DFT results

## (10-10)-oriented Pt2Co surface (P-62m, #189), slab thickness = 6.3 Å
r2SCAN results
density of states within about 0.2 eV of the Fermi level: 0.967 states/eV per atom
spin polarisation near the Fermi level: -64.33 %
largest spin moment on one atom: 2.352 μB